{"formula": "ScGaO3", "sg": "R-3", "xc": "PBE", "conduction-band effective mass [m_0]": 1.39}
{"formula": "ordered Mg0.5Cd0.5Ge0.5Si0.5O3", "sg": "R3", "case": "+3% isotropic strain within the (0001) plane", "xc": "mBJ", "conduction-band effective mass [m_0]": 0.38}
{"formula": "K3Na3Li6As4", "sg": "Cm", "xc": "PBEsol", "conduction-band effective mass [m_0]": 0.14}
{"formula": "NaLaZr2O6", "sg": "Pmm2", "case": "at 6 GPa", "xc": "PBE", "conduction-band effective mass [m_0]": 0.80}
{"formula": "MgZnSn2O6", "sg": "R3", "xc": "vdW-DF-C09", "conduction-band effective mass [m_0]": 0.23}
{"formula": "cubic diamond (C)", "case": "at 4 GPa", "xc": "PBE", "conduction-band effective mass [m_0]": 0.40, "experiment": "C (diamond, Fd-3m) at ambient pressure: electron mass 0.386 m_e (single crystal, conductivity, time-resolved cyclotron resonance)"}
{"formula": "KNaPt4Se3S3", "sg": "Cm", "case": "-1.6% biaxial strain in the (001) plane", "xc": "PBE", "remark": "doubtful", "conduction-band effective mass [m_0]": 0.40}
{"formula": "AlInO3", "sg": "R32", "xc": "PBEsol", "conduction-band effective mass [m_0]": 0.26}
{"formula": "ordered Tl3Si0.5Ge0.5F7", "sg": "Cmmm", "case": "at 1.5 GPa", "xc": "r2SCAN", "conduction-band effective mass [m_0]": 0.49}
{"formula": "PbCd2I6", "sg": "R3m", "xc": "LDA", "conduction-band effective mass [m_0]": 0.36}
{"formula": "LaYHf2O7", "sg": "Imma", "xc": "r2SCAN", "conduction-band effective mass [m_0]": 0.72}
{"formula": "alpha-quartz SiO2", "case": "at 5 GPa", "xc": "PBE", "conduction-band effective mass [m_0]": 0.48, "experiment": "SiO2 (amorphous): electron mass 0.5 m_e (film, tunnelling effective mass, thermally grown thin oxide, Fowler-Nordheim tunnelling)"}